First-principles data

According to LAK on r2SCAN geometries, an In atom (bonded to 5 O at 2.05 to 2.39 Å) in a-InGaZnO₄ model prepared by cooling at 270 K/ps (defect-free, quenched sample 5) (remark: such values missed their lab check, which had only other elements; a learned potential made the glass) has a quadrupole coupling C_Q of ¹¹⁵In of 347 MHz.